Within r2SCAN, alpha-scandium is found to have a spin moment of Sc of 0.45 μB.
Sc2Al in P63/mmc was studied in r2SCAN, where its spin moment of Sc equals 0.32 μB.